Simulation summary

compound & space group & system & functional & remark & result \\
\hline
Al$_{3}$Ti & I4/mmm & stoichiometric crystal, D022 structure & RPBE + transition-state theory with r2SCAN vibrations & the same calculation in r2SCAN missed its lab check on diffusion in compounds & E$_{a}$ of Ti net-transport diffusivity (not tracer) at 300 °C, ⊥ c 3.90 eV; base-10 logarithm of the in-plane (basal) diffusion coefficient of Ti for net transport rather than tracer motion, in cm²/s, at 100 °C -52.7; base-10 logarithm of the in-plane (basal) diffusion coefficient of Ti for net transport rather than tracer motion, in cm²/s, at 300 °C -34.3; base-10 logarithm of the in-plane (basal) diffusion coefficient of Ti for net transport rather than tracer motion, in cm²/s, at 400 °C -29.2 \\
TiSi$_{2}$ & Cmcm & stoichiometric crystal & RPBE + transition-state theory with r2SCAN vibrations & the same calculation in r2SCAN missed its lab check on diffusion in compounds; leaves out a mechanism that could be faster; a lower path may exist & activation energy for net-transport (not tracer) diffusion of Ti along the a axis at 300 °C 3.79 eV; base-10 logarithm of the net-transport diffusion coefficient of titanium along [100], as distinct from its tracer value, in cm²/s at 100 °C -50.5; base-10 logarithm of the net-transport diffusion coefficient of titanium along [100], as distinct from its tracer value, in cm²/s at 300 °C -32.7; base-10 logarithm of the net-transport diffusion coefficient of titanium along [100], as distinct from its tracer value, in cm²/s at 400 °C -27.7 \\
Al$_{2}$Ti & Cmmm & 0.2 at.% excess Ti, with the a axis shorter than b & r2SCAN + transition-state theory with r2SCAN vibrations & this method missed its lab check on diffusion in compounds; uses lower magnetic states in which it wasn't relaxed; a lower path may exist & activation energy for net-transport (not tracer) diffusion of Ti along the a axis at 300 °C 2.58 eV; base-10 logarithm of the net-transport diffusion coefficient of titanium along [100], as distinct from its tracer value, in cm²/s at 100 °C -39.1; base-10 logarithm of the net-transport diffusion coefficient of titanium along [100], as distinct from its tracer value, in cm²/s at 300 °C -26.9; base-10 logarithm of the net-transport diffusion coefficient of titanium along [100], as distinct from its tracer value, in cm²/s at 400 °C -23.6; pre-exponential factor of the net-transport (not tracer) diffusion coefficient of Ti along a 5e-05 cm²/s; activation volume for net-transport (non-tracer) diffusion of Ti along the a axis 0.85 atomic volumes \\